Simulation summary

LDA run on PbTiO2S (P4/mmm) finished: lowest zone-center optical phonon frequency (negative if imaginary) = -267.7 cm-1
PBE+D3(BJ) run on Hf2ZrS6 (R-3), +2% biaxial strain in the (0001) plane finished: lowest zone-center optical phonon frequency (negative if imaginary) = 55.39 cm-1